crystal	space group	system	method	remark	result
GeSiN2O	Pc	Cl_{O} defect (next to 1 Ge and 1 Si), 1 in 8	DFT (r2SCAN)	-	total spin moment m_s of the cell 1 μB; highest spin moment of any atom 0.183 μB
In7Te10	R32	Mo_{In} defect (site 1 of 3), 1 in 14	DFT-PBEsol	-	total spin moment m_s of the cell 1 μB; highest spin moment of any atom 0.730 μB
brownmillerite-type Ca2Al2O5	-	Co_{Al} defect (4-fold site), 1 in 8	r2SCAN+rVV10	-	total spin moment m_s of the cell 4 μB; highest spin moment of any atom 2.804 μB
GaAl7P8	P-42m	Si_{Al} defect (site 2 of 4), 1 in 14	DFT (r2SCAN)	doubtful	total spin moment m_s of the cell 0.179 μB; highest spin moment of any atom 0.020 μB
In2Ga4P5As	P3m1	Pb_{Ga} defect (site 2 of 4), 6.25% Pb	DFT (LDA)	doubtful	total spin moment m_s of the cell 0.435 μB; highest spin moment of any atom 0.070 μB
Ba2HfS4	P21/m	neutral Hf-on-Ba antisite (6-fold site), 28-atom cell	DFT-PBEsol	doubtful: the moment doesn't fit the electron count, so bands are partly filled on this k-mesh	total spin moment m_s of the cell 1.667 μB; highest spin moment of any atom 0.456 μB
ZnAl4O7	C2/c	neutral Zn-on-Al antisite (site 2 of 2), 48-atom cell	DFT (LDA)	-	total spin moment m_s of the cell 1 μB; highest spin moment of any atom 0.568 μB
ZnAl2SnO6	R3	neutral Zn_{Al} defect (site 2 of 2), 40-atom cell	r2SCAN+D3(BJ)-ATM	-	total spin moment m_s of the cell 1 μB; highest spin moment of any atom 0.105 μB
TiO2-II	Pbcn	Gd_{Ti} defect, 1 in 8	TASK	-	total spin moment m_s of the cell 6 μB; highest spin moment of any atom 6.689 μB
CuHgF5	C2/m	Al_{Hg} defect, 1 in 4	DFT (r2SCAN)	-	total spin moment m_s of the cell 1 μB; highest spin moment of any atom 1.141 μB
cryolite-type Na3VF6	-	Mg_{V} defect, 1 in 4	DFT-PBEsol	-	total spin moment m_s of the cell 5 μB; highest spin moment of any atom 1.370 μB
MgZn7S4Se4	P1	neutral V_{Zn} defect (site 4 of 7), 32-atom cell	DFT-PBEsol	doubtful: the moment doesn't fit the electron count, so bands are partly filled on this k-mesh	total spin moment m_s of the cell 0.551 μB; highest spin moment of any atom 0.141 μB
BaCaHf2O6	Imm2	N_{O} defect (site 2 of 3), 1 in 18	r2SCAN+rVV10	-	total spin moment m_s of the cell 1 μB; highest spin moment of any atom 0.700 μB
CaV2O5	Pmmn	Sb_{Ca} defect, 1 in 4	SOGGA	doubtful	total spin moment m_s of the cell 0.009 μB; highest spin moment of any atom 1.073 μB
stannite-type Cu2ZnSnS4	-	Rh_{Zn} defect, 1 in 4	DFT (LDA)	doubtful	total spin moment m_s of the cell 0.000 μB; highest spin moment of any atom 0.000 μB
CsAlCl4	Pnma	neutral V_{Al} defect, 24-atom cell	DFT-PBEsol	-	total spin moment m_s of the cell 1 μB; highest spin moment of any atom 0.433 μB
La4Ni3O8	Fmmm	P_{O} defect (site 1 of 3), 1 in 16	DFT (r2SCAN)	doubtful: the cells may be in different spin or electronic states, so their differences needn't come from the stated change	total spin moment m_s of the cell 4.823 μB
HgZnC4N4Se4	P1	neutral V_{C} defect, 28-atom cell	DFT (LDA)	-	total spin moment m_s of the cell 2 μB; highest spin moment of any atom 0.404 μB
RbCrO3Cl	P21/c	neutral Li_{i} defect, 24-atom cell	DFT (r2SCAN)	-	total spin moment m_s of the cell 1 μB; highest spin moment of any atom 0.552 μB
Ba4MnTaO8	Cmmm	neutral V_{Ba} defect (site 1 of 2), 28-atom cell	DFT (r2SCAN)	-	total spin moment m_s of the cell 6 μB; highest spin moment of any atom 2.786 μB
MnHfAs2O8	I-4m2	neutral Mn-on-As antisite (site 2 of 2), 36-atom cell	DFT (r2SCAN)	not the ground state	total spin moment m_s of the cell 17 μB; highest spin moment of any atom 4.437 μB
Bi2O2Se	I4/mmm	Co_{Bi} defect, 1 in 10	DFT-PBEsol	-	total spin moment m_s of the cell 2 μB; highest spin moment of any atom 1.443 μB
Mn2GeBr6	C2/m	Se substituting for Br (next to 2 Ge and 1 Mn), 1 in 24	rVV10	-	total spin moment m_s of the cell 39 μB; highest spin moment of any atom 4.506 μB
MgGe2O5	C2/c	Sb substituting for Ge (4-fold site), 1 in 8	DFT-PBEsol	-	total spin moment m_s of the cell 0.926 μB; highest spin moment of any atom 0.162 μB
AlPS3Se	P1	Cl_{S} defect (site 2 of 3), 1 in 18	DFT (r2SCAN)	-	total spin moment m_s of the cell 1 μB; highest spin moment of any atom 0.254 μB
La2FeZnO6	R-3	Ti substituting for La, 1 in 8	r2SCAN+rVV10	-	total spin moment m_s of the cell 17 μB; highest spin moment of any atom 3.944 μB
H4MnO2Br2	C2/m	Te substituting for Br, 1 in 8	DFT-PBEsol	not the ground state	total spin moment m_s of the cell 19 μB; highest spin moment of any atom 4.187 μB
CoFeNiO4	Imma	Mn_{Ni} defect, 1 in 4	hybrid DFT (HSE06)	-	total spin moment m_s of the cell 27 μB; highest spin moment of any atom 3.946 μB
Li2ClBr	P-4m2	Te substituting for Br, 1 in 8	PBEsol+D3(BJ)	-	total spin moment m_s of the cell 1 μB; highest spin moment of any atom 0.377 μB
rock-salt PbTe	Fm-3m	Ni_{Pb} defect, 1 in 16	r2SCAN+rVV10	-	total spin moment m_s of the cell 2 μB; highest spin moment of any atom 1.351 μB
Sn2PO4Cl	Ama2	As substituting for O (site 3 of 3), 1 in 24	HLE16	-	total spin moment m_s of the cell 1.031 μB; highest spin moment of any atom 0.437 μB
CdHg3Zn4S8	P3m1	neutral V_{Zn} defect (site 4 of 4), 48-atom cell	r2SCAN+D4	doubtful: the moment doesn't fit the electron count, so bands are partly filled on this k-mesh	total spin moment m_s of the cell 0.750 μB; highest spin moment of any atom 0.120 μB